formula & system & method & minimum H(molecule)–Ru(surface) distance [Å] & maximum Si-N bond elongation upon adsorption [%] & net QTAIM (Bader) charge of the adsorbed species [e] \\
\hline
clean ruthenium (0001) surface & (diethylamino)trimethylsilane adsorbed, A = 1.01 nm² per cell & r²SCAN+rVV10 & 2.09 & 5 & 0.03 \\